PBEsol+DMFT gives tetragonal V$_{2}$Ir$_{3}$Al (P4/mmm) a highest long-lived on-site d-electron moment in the paramagnetic (PM) phase of 0.310 μ_B, a largest instantaneous d-electron local moment of 1.864 μ_B and a QP mass enhancement of 1.260.

PBEsol+DMFT predicts that tetragonal TiAl$_{2}$Si (I-4m2) (fixed ZrAl$_{2}$Si cell) has a highest long-lived on-site d-electron moment in the paramagnetic (PM) phase of 0.102 μ_B, a largest instantaneous d-electron local moment of 1.654 μ_B and a QP mass enhancement of 1.125.

PBEsol+DMFT predicts that Au2TiAl (Fm-3m) (on the lattice of Zr2TiAl) has a highest long-lived on-site d-electron moment in the paramagnetic (PM) phase of 0.340 μ_B, a largest instantaneous d-electron local moment of 1.684 μ_B and a QP mass enhancement of 1.288.

PBEsol+DMFT predicts that tetragonal Sc$_{3}$CoAu$_{2}$ (P4/mmm) has a highest long-lived on-site d-electron moment in the paramagnetic (PM) phase of 0.335 μ_B, a largest instantaneous d-electron local moment of 1.458 μ_B and a QP mass enhancement of 1.201.

PBEsol+DMFT predicts that TiSnPtS6 (P3m1) has a highest long-lived on-site d-electron moment in the paramagnetic (PM) phase of 0.050 μ_B and a largest instantaneous d-electron local moment of 1.426 μ_B.

PBEsol+DMFT gives hexagonal Ir$_{3}$Ni (P-6m2) a highest long-lived on-site d-electron moment in the paramagnetic (PM) phase of 0.186 μ_B, a largest instantaneous d-electron local moment of 1.078 μ_B and a QP mass enhancement of 1.203.

PBEsol+DMFT gives inverse Heusler Mn$_{2}$FeAl a highest long-lived on-site d-electron moment in the paramagnetic (PM) phase of 2.072 μ_B and a largest instantaneous d-electron local moment of 2.663 μ_B.

PBEsol+DMFT predicts that CaCrOSe (Pmn21) has a highest long-lived on-site d-electron moment in the paramagnetic (PM) phase of 3.821 μ_B and a largest instantaneous d-electron local moment of 3.971 μ_B.